| Formula | System | Theory | Remark | Solution energy (taking up hexagonal La2O3 and giving off rutile TiO2) [eV per La] | Doping-induced shift of the dopant-side vacuum level relative to the far-side vacuum level [eV] |
|---|---|---|---|---|---|
| a free-standing (101) film of 6 cation layers cut from anatase (I41/amd) TiO2 | 2×1 cell, bare, doped with 2 La for Ti and 1 O vacancy per 39 Å² cell, dopants in the second cation layer | LDA on r2SCAN+rVV10 geometries | not checked against measurements | 0.611 | -0.30 |